DFT results

r2SCAN molecular dynamics gives the Mg PKA in magnesium monoxide (MgO) in Fm$\bar{3}$m (bonded to 6 O, 184-atom cell at 0 K, kicked along [-1 -0.88 -0.23], 42° from pointing at a bonded neighbour, on a line that passes 0.6 Å from the Mg atom 2.9 Å ahead, one trajectory after a recoil of 74 eV) a PKA kinetic energy at t = 33.76 fs of 1.09 eV, a PKA kinetic energy at t = 52.21 fs of 0.93 eV, a PKA kinetic energy at t = 76.34 fs of 1.13 eV, a PKA kinetic energy at t = 114.14 fs of 0.65 eV, a PKA kinetic energy at t = 173.23 fs of 0.43 eV and a PKA kinetic energy at t = 258.32 fs of 0.16 eV. r2SCAN molecular dynamics gives the F PKA in aluminum trifluoride (AlF$_{3}$) (α-AlF3 structure, bonded to 2 Al, 176-atom cell at 0 K, kicked about 3° off [10-10], 49° from pointing at a bonded neighbour, on a line that passes 0.3 Å from the F atom 5.0 Å ahead, one trajectory after a recoil of 29.7 eV) a PKA kinetic energy at t = 340.71 fs of 0.03 eV. r2SCAN molecular dynamics gives the As PKA in GaInAs$_{2}$ (CuAu-ordered zinc blende structure, bonded to 2 Ga and 2 In, 144-atom cell at 0 K, kicked along [1 -0.03 0.14], 47° from pointing at a bonded neighbour, on a line that passes 1.8 Å from the Ga atom 4.5 Å ahead, one trajectory after a recoil of 11.9 eV) a PKA kinetic energy at t = 61.21 fs of 3.32 eV, a PKA kinetic energy at t = 93.88 fs of 0.98 eV, a PKA kinetic energy at t = 138.45 fs of 0.59 eV, a PKA kinetic energy at t = 205.95 fs of 0.23 eV, a PKA kinetic energy at t = 303.45 fs of 0.20 eV and a PKA kinetic energy at t = 453.45 fs of 0.17 eV. r2SCAN molecular dynamics predicts that the O PKA in silicon(IV) oxide (SiO$_{2}$) (α-quartz structure, bonded to 2 Si, 180-atom cell at 0 K, kicked about 3° off the line of one of its bonds, towards that neighbour, 3° from pointing at a bonded neighbour, 71° from the c axis, on a line that passes 0.1 Å from the Si atom 1.6 Å ahead, one trajectory after a recoil of 51.4 eV) (remark: the pseudopotentials are a few % off in the closest collision) has a PKA kinetic energy at t = 27.94 fs of 3.84 eV, a PKA kinetic energy at t = 41.18 fs of 1.49 eV, a PKA kinetic energy at t = 63.21 fs of 0.84 eV, a PKA kinetic energy at t = 93.91 fs of 0.09 eV, a PKA kinetic energy at t = 141.69 fs of 0.17 eV and a PKA kinetic energy at t = 209.75 fs of 0.05 eV.